We ran DFT (r2SCAN) on LaPt3Zn2 (P6/mmm, hexagonal) and found that its L* is 80, its a* coordinate in CIELAB color space is 1, its CIE b* is -3 and its chroma C* is 4.
We ran DFT (r2SCAN) on HoNi2B2C (I4/mmm, tetragonal) and found that its C 2p orbital occupancy per atom is 3.3 and its DOS-weighted average of E − EF over occupied C 2p states is -5.10 eV.
We ran DFT (r2SCAN) on CsIn3O5 (Pnma, orthorhombic) and found that its ΔEf is -1.80 eV per atom.
When La4SnCSb (Cmcm, orthorhombic) is calculated with DFT (r2SCAN), the Sb 5p contribution to N(EF) in states per eV per Sb atom is 0.061.
We ran hybrid DFT (HSE06) on chiolite-type Na5Cr3F14 and found that its calculated energy band gap is 5.11 eV.
We ran r2SCAN+rVV10 on CeAuSb (P6_3/mmc, hexagonal) and found that its maximum integrated spin magnetization within an atomic sphere is 1.08 μB and its min E(other magnetic orders) − min E(altermagnetic orders) is -42 meV per magnetic atom.
We ran DFT (r2SCAN) on YPt2Cu (P4/mmm, tetragonal) and found that its small-sphere absorption in water over the 400–700 nm range is 12 μm²/μm³ and its small-sphere absorption in water over the 700–1350 nm range is 2.6 μm²/μm³.
We ran DFT (r2SCAN) on La2Co2Ge2C (C2/m, monoclinic) and found that its elastic constant C11 is 189 GPa, its elastic constant C12 is 31.1 GPa, its elastic constant C13 is 43.6 GPa, its elastic constant C22 is 191 GPa, its elastic constant C23 is 80.0 GPa and its elastic constant C33 is 138 GPa.
When Zr2Ti3Ir (R-3m, rhombohedral) is calculated with DFT (r2SCAN), the free-carrier plasma energy without interband screening is 3.06 eV, the minimum unscreened plasma energy over polarizations is 2.93 eV, the energy of the lowest-lying plasmon is 9.83 eV, the solar absorptance of an opaque sample is 40 %, the luminous transmittance T_lum for a 10 nm thin film is 18 % and the spectral width of the hyperbolic regime is 0.00 eV.
When MnFe3P2 (Pm) is calculated with DFT (r2SCAN), the plasma frequency ωp is 2.71 eV, the RMS Fermi velocity is 2.67 ×10⁵ m/s, the resistivity–mean free path product (ρλ) is 20.8 ×10⁻¹⁶ Ω m², the ħω_p,min is 2.68 eV, the maximum plasma frequency is 2.74 eV and the ρλ along the most favorable axis is 15.8 ×10⁻¹⁶ Ω m².
When Na2Cd2TeO6 (C2/m, monoclinic) is calculated with hybrid DFT (HSE06), the calculated direct band gap is 3.23 eV, the bandgap calculated with spin–orbit coupling (SOC) is 3.14 eV and the calculated minimum direct band gap with spin-orbit coupling is 3.23 eV.
We ran r2SCAN+U on Mg3NiO4 (Cmmm, orthorhombic) and found that its shear modulus G is 129 GPa, its Young's modulus is 311 GPa, its Poisson's ratio is 0.21, its ρ_calc is 4.39 g/cc, its modulus of hydrostatic compression is 178 GPa and its universal anisotropic index is 0.05.
We ran DFT (r2SCAN) on YHfAu4 (P4/mmm, tetragonal) and found that its ΔEf is -0.75 eV per atom.
When CoSn2 (Cmce, orthorhombic) is calculated with DFT (r2SCAN), the net spin moment is 0.00 μB/atom.
We ran r2SCAN+U+rVV10 on Fe2Cl13 (P-1, triclinic) and found that its ⟨q_Bader⟩(Fe) is 1.60 e and its ⟨q_Bader⟩(Cl) is -0.25 e.
We ran hybrid DFT (HSE06) on Mg3MnTa3N8 (R-3m, rhombohedral) and found that its calculated energy band gap is 0.00 eV.